| compound | case | theory | stretched C-O bond length in the TS geometry (bond breaking) [Å] | magnitude of the TS imaginary frequency with the slab atoms held fixed [cm^-1] | q_ads(TS), net Bader charge [e] | zero-point energy correction to the forward activation energy [eV] |
|---|---|---|---|---|---|---|
| surface reaction HCHO_ads → CH2_ads + O_ads on Ru(0001) with 5.9 × 10¹⁴ cm⁻² of preadsorbed C2H5 | periodic surface cell of 1.02 square nanometres | rev-vdW-DF2 | 1.94 | 503 | -0.92 | -0.08 |